Computed values

| crystal | space group | functional | density of states within about 0.2 eV of the Fermi energy [states/eV per atom] |
|---|---|---|---|
| In$_2$AlNAs$_2$ | Cm | r²SCAN | 0.021 |